Computed values

We ran r2SCAN on r2SCAN+rVV10 geometries on a surface Mo atom (bonded to 2 O and 10 Mo, and to Cl of the adsorbate; 1.1 Å below the adsorbate-free surface's top heavy atom) beside reacted SiMe3Cl (split into C3H9Si (on O) and Cl (on Mo)) on Mo(110), with half a layer of O in threefold hollows (2×1) (coverage 0.89 per nm²) (remark: other products may be lower) and found that its Bader effective charge of molybdenum in the ground state is 0.72 e and its atoms-in-molecules (AIM) charge on Mo with the core vacancy present and its charge counted is 0.26 e.
When Al(N(CH3)2)3 adsorbed on Al-terminated γ-TiAl(110) is calculated with r2SCAN+rVV10//rev-vdW-DF2 (remark: the same calculation in rev-vdW-DF2 missed its lab check on binding energies; the slab's lower magnetic state isn't used), the ΔG of adsorption at 200 °C and a pressure of 10 Pa, harmonic adsorbate model is -1.34 eV, the ΔG of adsorption at 300 °C and a pressure of 10 Pa, harmonic adsorbate model is -1.02 eV and the ΔG of adsorption at 400 °C and a pressure of 10 Pa, harmonic adsorbate model is -0.71 eV.